{"formula": "GaAlAsSb", "sg": "Pmm2", "case": "Zn substituting for Ga, 1 in 8", "xc": "GGA-PBE", "remark": "doubtful", "ΔE_sub [eV]": 0.46}
{"formula": "Se8Sn3Zr", "sg": "P-3m1", "case": "sulfur-for-selenium substitution (next to 3 Sn), 1-in-24 replacement", "xc": "PBE+D3(BJ)", "ΔE_sub [eV]": -0.23}
{"formula": "Zr2S3Se", "sg": "P3m1", "case": "I substituting for S (site 1 of 3), 1 in 12", "xc": "GGA-PBE", "remark": "doubtful: it includes the strain energy of another functional's geometry", "ΔE_sub [eV]": 0.57}
{"formula": "cubic O3SrTi", "sg": "Pm-3m", "case": "tantalum-for-titanium substitution, 1-in-8 replacement", "xc": "GGA-PBEsol", "remark": "doubtful: it includes the strain energy of another functional's geometry", "ΔE_sub [eV]": 0.60}
{"formula": "MnP-type PdSi", "sg": "Pnma", "case": "zinc-for-silicon substitution, 1-in-16 replacement", "xc": "PET-OMat-S (machine-learned potential)", "ΔE_sub [eV]": -0.17}
{"formula": "BiTaSe4", "sg": "P-6m2", "case": "Mg substituting for Bi, under -1.5% of biaxial strain in the (0001) plane, 1 in 4", "xc": "PBE+D3(BJ)", "ΔE_sub [eV]": -1.61}
{"formula": "HfSnPtSe6", "sg": "P3m1", "case": "Ti substituting for Sn, 1 in 4", "xc": "PBE+D3(BJ)", "ΔE_sub [eV]": -1.90}
{"formula": "YSc2N3", "sg": "Cmcm", "case": "O substituting for N (next to 5 Sc and 1 Y), 1 in 12", "xc": "GGA-PBEsol", "remark": "doubtful: it includes the strain energy of another functional's geometry", "ΔE_sub [eV]": -3.17}
{"formula": "ordered NbAs0.75P0.25", "sg": "C2", "case": "tungsten-for-niobium substitution (site 1 of 3), 1-in-16 replacement", "xc": "r²SCAN", "ΔE_sub [eV]": 1.64}
{"formula": "ordered W0.75Mo0.25N", "sg": "P-6m2", "case": "carbon-for-nitrogen substitution (next to 6 W), 1-in-12 replacement", "xc": "GGA-PBE", "ΔE_sub [eV]": -0.57}
{"formula": "SeTeZr", "sg": "P-3m1", "case": "arsenic-for-selenium substitution, 1-in-8 replacement", "xc": "PBE+D3(BJ)", "ΔE_sub [eV]": 1.52}
{"formula": "ordered AlTe0.5Se0.25S0.25", "case": "arsenic-for-sulfur substitution in a sheet, 1-in-4 replacement", "xc": "SevenNet-0 (machine-learned potential)", "ΔE_sub [eV]": 0.96}
{"formula": "BRh3Y", "sg": "R-3m", "case": "hafnium-for-yttrium substitution, 1-in-7 replacement", "xc": "PET-MAD-S 1.6 (machine-learned potential)", "ΔE_sub [eV]": -0.27}
{"formula": "Nb2AlC MAX phase", "sg": "P63/mmc", "case": "B substituting for C, 1 in 8", "xc": "GGA-PBE", "remark": "doubtful: it includes the strain energy of another functional's geometry", "ΔE_sub [eV]": 0.29}
{"formula": "S2Ta", "case": "bismuth-for-tantalum substitution in a sheet, 1-in-12 replacement", "xc": "GGA-PBEsol", "remark": "doubtful", "ΔE_sub [eV]": 3.69}
{"formula": "SiO2", "sg": "P1", "case": "B substituting for Si (site 1 of 4), 1 in 8", "xc": "GGA-PBE", "ΔE_sub [eV]": 3.99}
{"formula": "Si2V", "sg": "P3_112", "case": "arsenic-for-silicon substitution, 1-in-18 replacement", "xc": "GGA-PBE", "ΔE_sub [eV]": 0.65}
{"formula": "Si2Ta", "sg": "P3_112", "case": "zirconium-for-tantalum substitution, 1-in-9 replacement", "xc": "PET-OMat-S (machine-learned potential)", "ΔE_sub [eV]": -0.04}
{"formula": "Ba2ZrSnO6", "sg": "P4/mmm", "case": "In substituting for Sn, 1 in 4", "xc": "GGA-PBE", "ΔE_sub [eV]": 2.02}
{"formula": "Se4TaW", "sg": "P-6m2", "case": "antimony-for-selenium substitution (next to 3 W), +0.5% biaxial strain in the (0001) plane, 1/16 doping", "xc": "PBE+D3(BJ)", "ΔE_sub [eV]": 1.77}
{"formula": "ordered Si0.5Ge0.25Sn0.25", "sg": "P-6m2", "case": "bismuth-for-tin substitution, 1-in-8 replacement", "xc": "r²SCAN", "ΔE_sub [eV]": 0.99}
{"formula": "IrSi4Ti3", "sg": "Pm", "case": "aluminum-for-silicon substitution (site 1 of 4), 1-in-16 replacement", "xc": "r²SCAN", "remark": "doubtful: it includes the strain energy of another functional's geometry", "ΔE_sub [eV]": 0.53}
{"formula": "fcc La", "case": "substitutional cadmium dopant, 1-in-27 replacement", "xc": "r2SCAN+SOC", "remark": "doubtful: it includes the strain energy of another functional's geometry", "ΔE_sub [eV]": -0.65}
{"formula": "CuLi2P", "sg": "P6_3/mmc", "case": "cadmium-for-lithium substitution, 1-in-16 replacement", "xc": "PET-OMAD-S (machine-learned potential)", "ΔE_sub [eV]": 1.56}